First-principles data

HfZrTi4N6 (C2/m), +1.6% uniaxial strain along [001]
functional: SevenNet-0 (machine-learned potential)
volume: 10.4 Å3/atom